{"compound": "6H-CSi", "system": "started as P63mc (form 2)", "method": "DFT-PBE", "energy relative to the P63mc (form 1) phase [meV/atom]": -0.09}